Crystal, Space group, System, Theory, Remark, Result
Cu3SbTe4, I-42m, -, SG4, -, density of states within about 0.4 eV of the Fermi level 0.393 states/eV per atom
Hf2Pt2AlSb, I-42d, -, PET-OMat-S (machine-learned potential), -, elastic constant C44 69.97 GPa; highest zone-centre vibration of the computed cell 303.0 cm⁻¹; Poisson's ratio (Hill average) 0.310; longitudinal speed of sound in a polycrystal 4.400 km/s; transverse speed of sound in a polycrystal 2.307 km/s; elastic Debye temperature 279.6 K
VBiO3, Pnma, "(100) surface, 11.2 Å film", MS-B86bl, -, net magnetic moment 0.40 μB per atom
CaSn2O3, Pnma, "sheet, 2 layers", MS0, -, electron affinity 3.05 eV
HgZn2S3(11-20), P3m1, 9.7 Å film, HSE06 hybrid DFT, -, electron affinity 3.96 eV
RhNbO4, P2/c, -, vdW-DF-cx, doubtful: it includes the strain energy of another functional's geometry, formation energy -1.99 eV per atom
FeSi-type TcSi, -, "neutral Si-site vacancy, 32-atom cell, Tc-rich", PET-MAD-S 1.6 (machine-learned potential), -, formation energy 1.65 eV
In2GaP2As, Cm, "neutral antisite P on the As sublattice, 36-atom cell, from the pure elements", AM05, doubtful: it includes the strain energy of another functional's geometry, formation energy -0.03 eV
double perovskite La2NiRuO6, -, -, r2SCAN meta-GGA, -, calculated widest gap near the Fermi level 0.682 eV; calculated gap between filled and empty levels 0.293 eV
ordered Hg0.5Zn0.5Se(100), Pna2_1, 14.3 Å film, r2SCAN meta-GGA, -, surface energy 0.25 J/m²
RbGaPH(11-20), P3m1, 7.9 Å film, MS1, doubtful: it includes the strain energy of another functional's geometry, surface energy 0.36 J/m²
HfNbV2C4, R3m, -, r2SCAN meta-GGA, -, formation energy -0.68 eV per atom
InBi, -, "(010) film, about 8 Å thick (on the ordered crystal's own axes), with Tl for the outermost In", TASK, "doubtful: the run may have ended in a false, metastable or unconverged electronic or spin state", work function 3.78 eV
Sn3PtS5Te3, Cm, -, rVV10, -, density of states within about 0.4 eV of the Fermi level 0.237 states/eV per atom
Hf2Pt2GaBi(110), I-42d, 4.5 Å film, r²SCAN+D3(BJ)-ATM, -, surface energy 1.78 J/m²
CuPdBiSe3(001), P2_12_12_1, 6.7 Å film, HSE06 hybrid DFT, -, calculated smallest direct gap 1.613 eV